DFT results

When the point defect Mg_Ga in InGa₃N₄ (P4̄3m) (at the chemical potentials of the host's decomposition phases) is calculated with r2SCAN with HSE06 band edges, the energy of defect formation with the Fermi level at the gap centre is 0.87 eV.
We ran r2SCAN+rVV10 with HSE06 band edges on the point defect V_Se in Zn₄TeSe₃ (R3m) (Wyckoff position 3a at (0, 0, 0.56), chemical potentials most favourable to the defect) (remark: further charges may be stable) and found that its energy of defect formation with the Fermi level at the gap centre is 2.29 eV.
We ran r2SCAN+rVV10 with HSE06 band edges on the point defect Sn_In in AgCdInSe₃ (Cm) (Δμ at the growth limit of lowest defect ΔHf) and found that its energy of defect formation with the Fermi level at the gap centre is 0.30 eV.
We ran r2SCAN with HSE06 band edges on the point defect V_O in Mg₆ZrO₈ (Fm3̄m) (Wyck. 24e, frac. coords 0.24 0 0, defect's lowest-energy growth limit) (remark: The perfect crystal gains by a distortion that a defect or a carrier set off in another calculation, so it is probably unstable at 0 K, and these numbers are for the undistorted form) and found that its energy of defect formation with the Fermi level at the gap centre is 0.65 eV.
We ran r2SCAN with HSE06 band edges on the point defect Hf_Ca in SrCa₃Hf₄O₁₂ (Pm) (Wyckoff position 1a at (0.48, 0, 0.51), chemical potentials most favourable to the defect) (remark: further charges may be stable) and found that its energy of defect formation with the Fermi level at the gap centre is -2.07 eV.
We ran r2SCAN+rVV10 with HSE06 band edges on interstitial O in GeO (Pca21) (in the growth that favours it most) (remark: further charges may be stable) and found that its energy of defect formation with the Fermi level at the gap centre is 1.28 eV.
When the point defect Sn_In in RbIn₅S₈ (C2/m) (Wyckoff position 2d (0, 0.5, 0.5), growth conditions most favorable for the defect) is calculated with r2SCAN with HSE06 band edges (remark: further charges may be stable), the energy of defect formation with the Fermi level at the gap centre is -0.22 eV.
When O vacancy in wollastonite (CaSiO3) (P-1) (site 2i at 0.24 0.63 0.52, in the growth that favours it most) is calculated with r2SCAN with HSE06 band edges, the energy of defect formation with the Fermi level at the gap centre is 1.30 eV.
When F on S's site in Ag3NbS4 (P-43m) (in the growth that favours it most) is calculated with r2SCAN+rVV10 with HSE06 band edges, the energy of defect formation with the Fermi level at the gap centre is 2.21 eV.
We ran r2SCAN with HSE06 band edges on the point defect F_S in BaPd₂S₄ (P2₁/m) (Wyck. 2e, frac. coords 0.8 0.25 0.51, defect's lowest-energy growth limit) and found that its energy of defect formation with the Fermi level at the gap centre is 1.60 eV.
We ran r2SCAN+rVV10 with HSE06 band edges on the point defect V_Sb in BiSb₃Te₆ (R3m) (Wyckoff position 3a at (0, 0, 0.6), chemical potentials most favourable to the defect) and found that its energy of defect formation with the Fermi level at the gap centre is -0.15 eV.
We ran r2SCAN with HSE06 band edges on F on Se's site in Sr2Zn2O2SeS (P3m1) (in the growth that favours it most) (remark: further charges may be stable) and found that its energy of defect formation with the Fermi level at the gap centre is 1.55 eV.
We ran r2SCAN with HSE06 band edges on Ni on Ga's site in zinc-blende GaP (F-43m) (in the growth that favours it most) (remark: further charges may be stable) and found that its energy of defect formation with the Fermi level at the gap centre is 1.20 eV.
When the point defect Se_N in Li₈N₂Se (I4₁md) (Δμ at the growth limit of lowest defect ΔHf) is calculated with r2SCAN with HSE06 band edges, the energy of defect formation with the Fermi level at the gap centre is 1.22 eV.
We ran r2SCAN with HSE06 band edges on the point defect Mg_La in La₂Cu₂O₂TeS (P4mm) (1b (0.5 0.5 0.27), allowed μi giving the lowest defect E_form) and found that its energy of defect formation with the Fermi level at the gap centre is 0.26 eV.
We ran r2SCAN with HSE06 band edges on the point defect Cu_Be in B3 BeSe (Δμ at the growth limit of lowest defect ΔHf) (remark: further charges may be stable) and found that its energy of defect formation with the Fermi level at the gap centre is 0.19 eV.